DFT results

With HSE06 on r2SCAN geometries, we obtain for an In atom (bonded to 5 O; 3.67 Å from the defect) at an O vacancy holding one H (charge +1; as H on metal; the missing O was bonded to 1 In and 2 Ga; nearest metals Ga at 1.9 Å, Ga at 2.2 Å, In at 2.8 Å, In at 3.4 Å and In at 3.5 Å) in In-Ga-Zn oxide (amorphous, 3:1:1 metal atomic ratio) (remark: such values missed their lab check, which had only other elements; a learned potential made the glass) a quadrupole coupling constant C_Q of ¹¹⁵In of 71 MHz.
Calculations on the band of the Si-O stretch of OH bonded to Hf and Si (one mode per cell) at the reacting site after the step O-HfCl3* + iPrOH → O-HfCl2(OiPr)* + HCl (earlier: HfCl4 binds at O-H and loses Cl as HCl) on hydroxylated α-cristobalite SiO2(101) (single silanols, 4.9 OH/nm²) (A_cell = 1.6 nm²) with r2SCAN+rVV10 (remark: not checked against measurements; the product may have lower forms) yield an infrared intensity I_⊥ (per cell, field perpendicular to the surface plane) of 43 km/mol.